Simulation summary

formula, symmetry, case, functional, result, experiment
R8 tin, R-3, -, GGA-PBEsol, elastic constant C33 52.69 GPa; elastic constant C44 20.18 GPa; Poisson's ratio (Hill average) 0.276; Vickers hardness (empirical estimate) 2.869 GPa; longitudinal speed of sound in a polycrystal 3.067 km/s; transverse speed of sound in a polycrystal 1.706 km/s, "Sn (I41/amd): Vickers hardness 0.05 GPa, longitudinal speed of sound 3.43 km/s, transverse speed of sound 1594 m/s (293 K); Sn (beta (white tin), I41/amd): Poisson's ratio 0.33"
hafnium diselenide, -, two-dimensional crystal, GGA-PBEsol, ionization energy 6.34 eV, -